crystal; case; functional; remark; shift of the onset of the O K-edge absorption (relative to the same atom without the defect) [eV]; shift of the centroid of the O K-edge absorption (relative to the same atom without the defect) [eV]
am-InGaZnO₄; "O atom (neighbours Ga at 1.86 Å (which has 4 O), Zn at 1.98 Å (4 O), Zn at 2.24 Å (4 O), In at 2.25 Å (5 O); 2.43 Å from the defect) at an O vacancy (charge +2; the missing O was bonded to 2 In, 1 Ga and 1 Zn; nearest metals Ga at 2.1 Å, In at 2.4 Å, Zn at 2.6 Å, In at 2.8 Å and Zn at 3.2 Å)"; r2SCAN with a full core hole; "such values missed their lab check; a learned potential made the glass; includes a lasting rearrangement of the glass"; 0.05; -0.25